DFT results

Crystal; Symmetry; Case; Functional; Average nearest-neighbor distance [Å]; Distance from vanadium to the closest atom in its first coordination shell [Å]; Maximum distance from V to its first-shell neighbors [Å]
VSnPtSe6; P3m1; +1.5% uniaxial strain along [11-20], other dimensions held; rev-vdW-DF2; 2.596; 2.553; 2.587